Computed values

Compound & Symmetry & Case & Theory & Remark & Result \\
\hline
polar Pca2_1 Hf₀.₅Zr₀.₅O₂(001) slab between the Ta faces of two TaN(111) electrodes shorted together & - & 8 cation planes thick, ordered alloy, rock-salt TaN strained to fit the film, abrupt single-domain model, polarization counted from cubic fluorite, with 1/2 O added for each outermost cation at its top interface, polarized toward the top interface, planes counted from the interface that the polarization points away from & r2SCAN+rVV10 & not checked against measurements; an electrode reconstructed & out-of-plane polar cation-anion offset in cation plane 8 0.27 Å \\
TaN(001)/a-Al₂O₃/TaN(001) stack with 4.8 extra O atoms per nm² & - & added Si atom (bonded to 4 O at 1.62 to 1.72 Å; 2.9 Å into the amorphous Al2O3 from the electrode's outer plane) at Si on Al's site (2.9 Å into the amorphous Al2O3 from the electrode's outer plane) in a stack & r²SCAN & one small model of the interface; the stack has a lower, rebuilt form & Bader charge of Si (ground state) 3.30 e; gain of electrons on the atom with a core hole (in the bands within about 1 eV of the Fermi level) 0.01 \\
α-cristobalite SiO₂(101) with 4.9 F atoms per nm² & - & ligand transfer F* + SiF2Cl2 → Cl* + SiF3Cl, which hands Cl to a top Si atom (originally bonded to 3 O and 1 F), 1.63 nm² supercell & r2SCAN+rVV10 & - & zero-point correction to the activation barrier (from the adsorbed state) -0.01 eV; zero-point correction to the transition-state energy (relative to the separated reactants) 0.00 eV; zero-point correction to the adsorption energy before reaction 0.01 eV; zero-point correction to the reaction energy (from the separated reactants to the separated products) 0.00 eV \\
loss of H⁺ from [Ce(HO₂)₂(H₂O)₅]²⁺ to form [Ce(HO₂)(O₂)(H₂O)₅]⁺ in aqueous solution & - & ligand, in any protonation state: peroxide & r2SCAN-D4/SMD//B3LYP-D4 with 12 explicit outer waters & the same calculation in ωB97M-V/SMD missed its lab check; the method's mean absolute error on like measurements is 2.6 log units & pKa at 25 °C -1.3 \\
gas-phase silyl group transfer between NiCl₂ and Si₂Cl₆ producing Ni(SiCl₃)Cl and SiCl₄ & - & - & transition-state theory with Eckart tunneling on ωB97M-V//ωB97X-D3(BJ) & not checked against measurements; needs a change of spin, so may be far slower & log10 of the rate constant in cm³ molecule⁻¹ s⁻¹ (100 °C, triplet path, high-pressure limit) -25.0; log10 of the rate constant in cm³ molecule⁻¹ s⁻¹ (200 °C, triplet path, high-pressure limit) -22.7; log10 of the rate constant in cm³ molecule⁻¹ s⁻¹ (300 °C, triplet path, high-pressure limit) -21.1; log10 of the rate constant in cm³ molecule⁻¹ s⁻¹ (400 °C, triplet path, high-pressure limit) -20.0 \\
Cl on an inner site of S in free-standing monolayer TiS3 & - & - & dielectric-dependent range-separated hybrid r2SCAN & - & highest stable charge 1 e; lowest stable charge 0.00 e \\
monoclinic HfO2 & P21/c & Ba on Hf's site next to interstitial H, net spin 0 μB at charge +1 and 1 μB at charge 0 & DD-r2SCAN & one charge is never the lowest (negative U); from an extrapolated curve; such barriers missed their lab check, and real ones can be far lower & classical capture barrier from the configuration-coordinate curves (electron capture at charge +1) 0.04 eV; Marcus capture barrier (electron capture at charge +1) 0.14 eV \\
cubic diamond (C) & - & Mg_{C}–O_{C} center, charge state 0, S = 1, approximately Cs symmetry & PBEsol on HSE06 geometries & the ground state is unsure & net spin on all the C atoms 1.82 electrons; net spin on all the Mg atoms 0.07 electrons; net spin on all the O atoms 0.10 electrons \\
pristine (110) facet of Ta & - & ordered monolayer of the phosphonic acid C7H9O3P (R-PO(OH)2 → RPO3H* + ½ H2, R = benzyl), 4.35 molecules/nm², 2 per cell & optB88-vdW on rev-vdW-DF2 geometries & this kind of calculation missed its lab check; such changes were mostly too negative; noisy by about 0.05 eV & change in work function on coating -2.37 eV \\
Si₃Ge (P-4m2) with a substitutional Mn concentration of 7.5×10²⁰/cm³ (6.25% of Ge lattice sites) & - & atomically ordered alloy, neutral dopants on a regular lattice, r2SCAN cell of the dopant-free crystal, SOC off & LAK on r2SCAN geometries & not checked against measurements; the valence band edge is ill-defined & theoretical mean energy of the majority-spin Mn d level in the gap (above the valence band edge) 0.53 eV; theoretical bottom of the majority-spin Mn d level in the gap (above the valence band edge) 0.35 eV; theoretical top of the majority-spin Mn d level in the gap (above the valence band edge) 0.81 eV; filling of the majority-spin Mn d level in the gap 0.0 %; share on Mn of the majority-spin Mn d level in the gap 29 % \\
H diffusion along the coincidence interface of Cu(111) with Ti(0001) & - & domain matching at 4:3 surface unit cells, 30° twist, Ti carrying strains of -0.6% and -0.6% & r²SCAN & this method missed its lab check; an idealized interface; the defect probably lies lower away from the interface & activation energy including any defect formation (along [-101]) 0.38 eV; activation energy including any defect formation (along [1-21]) 0.38 eV; activation energy in the easiest direction minus the bulk's 0.02 eV; activation energy in the easiest direction minus the bulk's, plus the segregation energy -0.70 eV \\
SiH₃(NiPr₂) adsorption on Si₀.₅Ge₀.₅(100), each dimer OH-terminated at Si and H-terminated at Ge, in an alternating (zigzag) arrangement along the row & - & molecular adsorbate, areal density 0.82 nm⁻² & r2SCAN+rVV10 & one random arrangement of the alloy & net Bader charge on the adsorbate 0.06 e; vacuum level shift on adsorption -0.36 eV \\